DFT results

| formula | symmetry | case | functional | remark | result | experimental value |
|---|---|---|---|---|---|---|
| Hf$_{2}$ZrSe$_{6}$ | C2/m, monoclinic | sheet, 2 layers | PBE0@PBE | - | conduction band minimum below the vacuum level 4.4 eV | - |
| brookite TiO2 | Pbca | (010) surface, 9.2 Å film | PBE+U | - | computed E$_{g}$ 3.1 eV | bulk TiO2 (brookite, Pbca): band gap = 3.2 eV |
| thallium fluoride-I | - | sheet, 2 layers | HSE06@PBE | - | VBM depth below vacuum 6.5 eV | - |
| alpha-Al2O3 | R-3c | (0001) surface, 4.4 Å film | DFT-PBE | - | conduction band minimum below the vacuum level 2.2 eV | Al2O3 (phase not stated): electron affinity = 1.35 eV |
| cubic perovskite lead metastannate | - | neutral V$_{\mathrm{Pb}}$ defect, 40-atom cell, from the pure elements | rev-vdW-DF2 | doubtful: it includes the strain energy of another functional's geometry | E$_{f}$ 4.6 eV | - |
| ordered In$_{0.25}$Al$_{0.5}$Ga$_{0.25}$Sb | Pmm2, orthorhombic | - | DFT-PBE | - | K$_{0}$ 45 GPa | - |
| BN | P-6m2 | sheet, 1 layer | PW91 | - | VBM depth below vacuum 5.9 eV | - |
| arsenic triselenide | R$\bar{3}$m, rhombohedral | sheet, 2 layers | DFT (LDA) | - | computed E$_{g}$ 0.4 eV | bulk As2Se3 (phase not stated): optical gap = 1.78 eV (single crystal, 298 K, photon energy where absorption coefficient is 100 cm-1) |
| rock-salt BaS | Fm-3m | (110) surface, 11.4 Å film | DFT-r2SCAN | - | VBM depth below vacuum 3.9 eV | BaS (cubic, Fm-3m): ionisation energy = 4.9 eV (298 K, photoelectric threshold) |
| ordered Sn$_{0.5}$Si$_{0.5}$O$_{2}$ | C2, monoclinic | - | DFT-PBE | - | electron effective mass m* 0.62 m0 | - |
| (100) Pb$_{6}$S$_{5}$Se surface | C2/m, monoclinic | 6.4 Å film | RPBE | - | VBM depth below vacuum 4.2 eV | - |
| (001) β-sodium thiophosphate surface | - | 6.9 Å film | PBE+D3(BJ) | - | VBM depth below vacuum 6.0 eV | - |